r²SCAN run on chalcopyrite zinc tin phosphide, Fe_{Sn} defect, 1 out of 8 finished: M_tot per cell = 4 μ_B, largest atomic spin magnetic moment = 3.361 μ_B